Computed values

TiHfCN (Pmm2) by PBEsol => wavenumber of the lowest-lying optical phonon at the Brillouin zone centre (negative if imaginary) -57.12 cm^-1
Cu3AsS4 (I-42m), +2% uniaxial strain along [100] by PBEsol => wavenumber of the lowest-lying optical phonon at the Brillouin zone centre (negative if imaginary) 75.08 cm^-1
NaCaLaF6 (P3), -3% (0001) biaxial strain by r²SCAN => wavenumber of the lowest-lying optical phonon at the Brillouin zone centre (negative if imaginary) 106.2 cm^-1, mean clamped-ion dielectric constant 2.390, zero-frequency electronic refractive index (directional average) 1.546, signed birefringence (nε − nω) 0.023
Ti4NbCo (P4/mmm) by MACE-MPA-0 (machine-learned potential) (remark: doubtful: it relaxed to a cell whose proportions differ from the given one's by over 8%) => wavenumber of the lowest-lying optical phonon at the Brillouin zone centre (negative if imaginary) 65.40 cm^-1
ordered ZnSe0.625Te0.375 (P3m1) by r²SCAN => wavenumber of the lowest-lying optical phonon at the Brillouin zone centre (negative if imaginary) 23.04 cm^-1, average lattice thermal conductivity at 300 K 9.369 W/m-K, lattice thermal conductivity perpendicular to the c axis at 300 K 10.42 W/m-K, c-axis phonon thermal conductivity κph at T = 300 K 7.265 W/m-K, mean phonon thermal conductivity κph at 300 K, excluding phonon-isotope scattering 9.786 W/m-K
TaAs2 (P6222), at 10 GPa by PBEsol => wavenumber of the lowest-lying optical phonon at the Brillouin zone centre (negative if imaginary) 83.52 cm^-1
BiAlPAs (R3m) by PBEsol => wavenumber of the lowest-lying optical phonon at the Brillouin zone centre (negative if imaginary) -29.13 cm^-1
TlNaCdO2 (C2/m) by B3LYP => wavenumber of the lowest-lying optical phonon at the Brillouin zone centre (negative if imaginary) 20.96 cm^-1